Computed values

## Zr$_{5}$C$_{4}$ [No. 166]
DFT-PBEsol results
K$_{0}$: 177 GPa